{"compound": "CrNi5Al6", "space_group": "Cmmm", "method": "r2SCAN", "Cr-site Vzz [×10²¹ V/m²]": -0.74, "EFG asymmetry (Cr)": 0.51, "absolute value of eQV_zz/h at the chromium nucleus [MHz]": 2.70, "max. NQR freq. (Cr) [MHz]": 1.41}
{"compound": "Co6 Fe5 Ti1", "space_group": "Cmmm, No. 65", "method": "r2SCAN", "(ρλ)_max (worst transport axis) [×10⁻¹⁶ Ω m²]": 13.8, "charge-current spin polarization Pj [%]": 54}
{"compound": "Ga3 Ir1 Ta2", "space_group": "P6₃/mmc, No. 194", "method": "r2SCAN", "average QTAIM atomic volume of Ta [Å³]": 16.0, "average QTAIM atomic volume of Ir [Å³]": 20.6, "average QTAIM atomic volume of Ga [Å³]": 12.8}
{"compound": "Mg3 Pd12 Ta1", "space_group": "P4/mmm, No. 123", "method": "r2SCAN", "plasma frequency ωp [eV]": 3.66, "root mean square (RMS) electron velocity on the Fermi surface [×10⁵ m/s]": 3.01, "product of resistivity and mean free path [×10⁻¹⁶ Ω m²]": 13.7, "smallest principal plasma frequency [eV]": 3.00, "ωp,max [eV]": 3.95, "ρ × λ (best axis) [×10⁻¹⁶ Ω m²]": 12.2}
{"compound": "BaCaMgBi2", "space_group": "Cmc21", "method": "r2SCAN+rVV10 shifted to the HSE06 gap", "long-wavelength refractive index": 3.28, "electronic dielectric constant": 10.8, "refractive index n (λ = 589 nm)": 4.47, "double refraction at long wavelengths": 0.079, "optical birefringence at 589 nm": 0.508, "lowest photon energy with direct absorption coefficient α_dir ≥ 1 μm⁻¹ [eV]": 1.27}
{"compound": "CuSH", "space_group": "P21", "method": "r2SCAN+rVV10", "electron effective mass parallel to the layers [mₑ]": 0.42, "electron density-of-states effective mass [mₑ]": 0.96, "300 K effective density of conduction-band states NC [per cm³]": 2.4e+19, "energy offset of the second conduction band from the first [eV]": 0.00, "valence-band hole effective mass [mₑ]": 1.5, "hole effective mass parallel to the layers [mₑ]": 1.2}
{"compound": "O8 Pa1 Pu1 V2", "space_group": "P1, No. 1", "method": "r2SCAN+U", "Pa magnetic moment [Bohr magnetons]": 0.07, "Pu magnetic moment [Bohr magnetons]": 3.64}
{"compound": "Ti2MnPt", "space_group": "P4/mmm", "method": "r2SCAN", "magnetization M [μB per atom]": 0.00}
{"compound": "Dy2 O5 V1", "space_group": "P2₁/c, No. 14", "method": "r2SCAN+U", "V-site Vzz [×10²¹ V/m²]": -4.48, "EFG asymmetry (V)": 0.53, "absolute value of eQV_zz/h at the vanadium nucleus [MHz]": 5.63, "max. NQR freq. (V) [MHz]": 1.17}
{"compound": "Au6 In2 Ti1", "space_group": "C2/m, No. 12", "method": "HSE06", "calculated bandgap [eV]": 0.00}
{"compound": "Nb5 Pd1 Ta4", "space_group": "P4/mmm, No. 123", "method": "r2SCAN", "stiffness matrix element C11 [GPa]": 265, "stiffness matrix element C12 [GPa]": 161, "stiffness matrix element C13 [GPa]": 152, "stiffness matrix element C33 [GPa]": 254, "stiffness matrix element C44 [GPa]": 40.2, "stiffness matrix element C66 [GPa]": 48.1}
{"compound": "Ba2 Pt3 Zn5", "space_group": "Ibam, No. 72", "method": "r2SCAN", "Fermi-level density of states [per eV per atom]": 0.37}